Simulation summary

At the r²SCAN level, Mo₂C (space group P3̄1m) shows a unit-cell parameter a of 5.216 Å and a unit-cell edge length c of 4.753 Å.
According to r²SCAN, a Se_C center in Ti₂GaC MAX phase (space group P6₃/mmc) (1 in 8) has a unit-cell parameter a of 3.124 Å, a unit-cell edge length c of 13.35 Å, an avg. dopant–NN distance (6 neighbors) of 2.341 Å and an atomic volume change ΔΩ/Ω_0 of 3.590 %.
At the r²SCAN level, a Ta_Hf center (site 2 of 4) in Hf₉TiIn₂ (space group P4/mmm) (1 in 18) shows a unit-cell parameter a of 4.391 Å, a unit-cell edge length c of 13.24 Å, an avg. dopant–NN distance (12 neighbors) of 3.089 Å and an atomic volume change ΔΩ/Ω_0 of -0.820 %.
According to r²SCAN, a Sr_Ca center (14-fold site) in Ca₅MgGa₂ (space group Fmmm) (1 in 20) has a unit-cell parameter a of 11.47 Å, a lattice constant b of 11.47 Å, a unit-cell edge length c of 15.56 Å, an avg. dopant–NN distance (14 neighbors) of 3.627 Å and an atomic volume change ΔΩ/Ω_0 of 0.887 %.
At the HSE06 level, fluorite-type MgF₂ (space group Fm3̄m) shows a unit-cell parameter a of 4.928 Å, a D_calc of 3.459 g/cm3, an average nearest-neighbor distance ⟨d_NN⟩ of 2.134 Å and an average nearest-neighbor distance around Mg (CN = 8) of 2.134 Å. When MgF2 (P42/mnm) is measured, the density is 3.148 g/cm³ (theoretical density).
According to r²SCAN, Cd₃ZnSSe₃ (space group Amm2) has a unit-cell parameter a of 4.195 Å, a lattice constant b of 8.424 Å and a unit-cell edge length c of 11.94 Å.
At the r²SCAN level, Pb substituting for Si (next to 4 Hf and 4 Si) in C49 HfSi2 (space group Cmcm) (25% Pb) shows a unit-cell parameter a of 3.847 Å, a lattice constant b of 14.98 Å, a unit-cell edge length c of 3.817 Å, an avg. dopant–NN distance (8 neighbors) of 2.852 Å and an atomic volume change ΔΩ/Ω_0 of 13.26 %.
At the r2SCAN+D3(BJ) level, TaSn₂Pt₂Se₁₀ (space group P3̄m1) shows a unit-cell parameter a of 3.718 Å and a unit-cell edge length c of 29.40 Å.
According to r2SCAN+rVV10, a P_S center (2-fold site) in Tl₄ZrS₄ (space group C2/m) (1 in 12) has a unit-cell parameter a of 13.92 Å, a lattice constant b of 3.862 Å, a unit-cell edge length c of 10.15 Å, an avg. dopant–NN distance (2 neighbors) of 2.645 Å and an atomic volume change ΔΩ/Ω_0 of -0.904 %.
At the r²SCAN level, CaYPt₄Sn₂ (space group P6̄m2) shows a unit-cell parameter a of 4.533 Å, a unit-cell edge length c of 9.134 Å, a D_calc of 11.72 g/cm3, an average nearest-neighbor distance ⟨d_NN⟩ of 2.796 Å and a shortest nearest-neighbor distance of 2.700 Å.
According to r²SCAN, a Na_Ca center in CaSn₂O₄ (space group Imma) (25% Na) has a unit-cell parameter a of 6.264 Å, a lattice constant b of 7.417 Å, a unit-cell edge length c of 9.066 Å, an avg. dopant–NN distance (6 neighbors) of 2.488 Å and an atomic volume change ΔΩ/Ω_0 of -2.292 %.
According to PBEsol, CoNi2Cu (space group I4/mmm) has a unit-cell parameter a of 3.490 Å, a unit-cell edge length c of 6.959 Å, a D_calc of 9.399 g/cm3, an average nearest-neighbor distance ⟨d_NN⟩ of 2.464 Å and a shortest nearest-neighbor distance of 2.464 Å.